cubic ScHfRhCo(110) surface (F-43m) (8.9 Å slab) was studied in DFT-HSE06 (remark: doubtful: it includes the strain energy of another functional's geometry), where its surface energy equals 1.91 J/m2.
Within TM, tetragonal Zr4Al(001) surface (I4/m) (8.5 Å slab) (remark: doubtful: it includes the strain energy of another functional's geometry) is found to have a surface energy of 1.83 J/m2.